Simulation summary

Q: What does r²SCAN+rVV10 give for wurtzite AlN co-doped with Zn (16.7% of cation sites) and Si (16.7% of cation sites) ((0001) layer, -3% biaxial strain, one quasi-random Al32Zn8Si8N48 structure, lowest polarization-inversion path found with no constraint on the path, 48 formula units)?
A: The saddle-point volume per cation site is 20.35 Å3, the (c/a)_TS is 1.732 and the calculated VBM–CBM gap (at the transition state) is 2.91 eV.